Task: estimate the r²SCAN+rVV10 with dielectric-dependent hybrid r²SCAN band edges result for zinc telluride (110) on copper indium diselenide (110).
Answer: ΔEv (ZnTe relative to CuInSe2) -0.07 eV

Task: estimate the r²SCAN+rVV10 with HSE06 band edges result for Fm-3m Na2Te(110) on R-3m KPrS2(10-14) (remark: 4f levels left out).
Answer: ΔEv (Na2Te relative to KPrS2) 0.49 eV and ΔEc (Na2Te relative to KPrS2) 0.13 eV

Q: What does r²SCAN+rVV10 give for copper aluminum disulfide (110) on cubic zinc sulfide (110)?
A: The ΔEv (CuAlS2 relative to ZnS) is 0.95 eV.

Q: What does r²SCAN+rVV10 with HSE06 band edges give for lead sulfide (110) on lanthanum zirconate (110)?
A: The ΔEv (PbS relative to La2Zr2O7) is 2.22 eV.

Q: What does r²SCAN+rVV10 with HSE06 band edges give for ferroelectric orthorhombic hafnium oxide (110) on tellurium(10-10)?
A: The ΔEv (HfO2 relative to Te) is -2.75 eV and the ΔEc (HfO2 relative to Te) is 2.88 eV.

Q: What does r²SCAN+rVV10 with HSE06 band edges give for antimony trisulfide (100) on hafnium triselenide (001)?
A: The ΔEv (Sb2S3 relative to HfSe3) is -0.02 eV and the ΔEc (Sb2S3 relative to HfSe3) is 0.94 eV.

Q: What does r²SCAN+rVV10 with HSE06 band edges give for arsenic telluride (001) on palladium(II) selenide (100)?
A: The ΔEv (As2Te3 relative to PdSe) is 0.41 eV and the ΔEc (As2Te3 relative to PdSe) is 0.17 eV.

Q: What does HSE06 hybrid DFT give for zinc germanium arsenide (110) on InGaAs2(112) [zincblende (110)], lattice match 2 (remark: not checked against measurements)?
A: The ΔEv (ZnGeAs2 relative to InGaAs2) is -0.01 eV and the ΔEc (ZnGeAs2 relative to InGaAs2) is 0.45 eV.

Q: What does r²SCAN+rVV10 with HSE06 band edges give for Cc Cu2SnS3(010) on R-3c LaAlO3(10-14)?
A: The ΔEv (Cu2SnS3 relative to LaAlO3) is 2.96 eV and the ΔEc (Cu2SnS3 relative to LaAlO3) is -1.68 eV.

Task: estimate the r²SCAN+rVV10 with HSE06 band edges result for Pnma CuSbS2(001) on R-3m RbLuSe2(10-14).
Answer: ΔEv (CuSbS2 relative to RbLuSe2) -0.72 eV and ΔEc (CuSbS2 relative to RbLuSe2) -1.73 eV

Task: estimate the r²SCAN+rVV10 with HSE06 band edges result for Ba2HfS4(110) on tungsten disulfide (0001).
Answer: ΔEv (Ba2HfS4 relative to WS2) -0.91 eV and ΔEc (Ba2HfS4 relative to WS2) -0.79 eV

Task: estimate the r²SCAN+rVV10 with HSE06 band edges result for zinc pyrovanadate (110) on triclinic HZO(110) [baddeleyite (110)].
Answer: ΔEv (Zn2V2O7 relative to HfZrO4) -0.39 eV and ΔEc (Zn2V2O7 relative to HfZrO4) -2.31 eV